Computed values

At the GGA-PBEsol level, Ge migration along the Σ5 (210)[001] symmetric tilt grain boundary in fcc Rh (remark: the same calculation in r2SCAN missed its lab check; may depend on the cell's width) shows an Ea along [1-20], with any defect formation energy included of 2.52 eV, an activation energy in the easiest direction minus the bulk value of -1.60 eV and an Ea,gb(min) − Ea,bulk + ΔE_seg of -2.47 eV.
According to r2SCAN on r2SCAN+rVV10 geometries, a C atom (bonded to O and Co, and to O of the surface) of intact adsorbed CoCp(CO)2 on pristine (-111) facet of m-ZrO2 (coverage 0.75 per nm²) has a ground-state Bader charge of C of 1.28 e.
At the HSE06-D3(BJ)//r2SCAN+rVV10 level, the reaction O-SnBr3* + H2O → O-SnBr2(OH)* + HBr (co-reactant's ligand exchange; following O-H* + SnBr4 → O-SnBr3* + HBr; the grafted Sn is bonded to one O and one OH of the surface) on hydroxylated wurtzite ZnO(0001) with 5.6×10¹⁴ cm⁻² bridging OH groups (1.08 nm² cell) (remark: not checked against measurements; the polar slab has an unscreened field; the reference surface relaxed to a lower form) shows an adsorption energy before reaction, E(adsorbed) − E(separated) of -1.31 eV.
According to r2SCAN+rVV10, the etch reaction PbF2(s) + 2 HNMe2(g) → Pb(NMe2)2(g) + 2 HF(g) of solid PbF2 [Fm-3m] has a net reaction energy per atom removed of 4.31 eV.